4H-SiC in P63mc, O on C's site next to S on C's site, in its lowest form at each charge by HSE (remark: not checked against measurements) => lowest principal value of the elastic dipole (positive if it expands the crystal) (charge +2, Fermi level at the valence band top) 2.4 eV, middle principal value of the elastic dipole (positive if it expands the crystal) (charge +2, Fermi level at the valence band top) 11.6 eV, highest principal value of the elastic dipole (positive if it expands the crystal) (charge +2, Fermi level at the valence band top) 31.5 eV